Calculated properties

At the HSE06 ΔSCF on r2SCAN+rVV10 geometries level, an N atom (in CH5AlN; bonded to 2 H and Al; accepting 3 H bonds from N) of the adsorbed product of the step N-AlMe2* + NH3 → N-AlMe(NH2)* + CH4 (earlier: AlMe3 monomer binds at N-H and loses Me as CH4) on Si3N4(0001) (β phase, NH2: 6.0 nm⁻², NH: 6.0 nm⁻²) (coverage = 0.67/nm2) (remark: not checked against measurements; the product may have lower forms) shows a core-level N 1s binding-energy shift (relative to N bonded to 3 H in gaseous NH3) of -3.80 eV.